Calculated properties

Q: What does HSEsol give for the (10-10) surface of LiGaPb2O6 (space group P-31m) (18.7 Å film)?
A: The ionization potential is 7.45 eV.

Task: estimate the PET-OMat-S (machine-learned potential) result for Cr substituting for Sn in MnCo2Sn (space group Fm-3m) (1 in 8).
Answer: substitution energy 0.99 eV

Q: What does WC give for Ga replacing Zn (GaZn) in Pd2AgZn (space group P4/mmm) (dopant: Ga, 25%)?
A: The density of states within about 0.4 eV of the Fermi level is 0.267 states/eV per atom.

Task: estimate the EAM (force field) result for the Au2Ag (100) surface (space group Cmcm) (8.2 Å thick film).
Answer: surface energy 1.01 J/m²